First-principles data

Cs2Hg3Sb (space group Fmmm)
functional: r2SCAN meta-GGA
net magnetic moment: 0.00 μB per atom

NbWC2 (space group Pmm2)
functional: r2SCAN meta-GGA
formation energy: -0.16 eV per atom

RuSiSe (space group Pmn21)
functional: r2SCAN meta-GGA
volume: 16.5 Å³ per atom

LiAg2SbS4 (space group I-42m)
functional: DD-r2SCANH with spin-orbit coupling
excess of the least direct gap over the band gap by DD-r2SCANH: 0.00 eV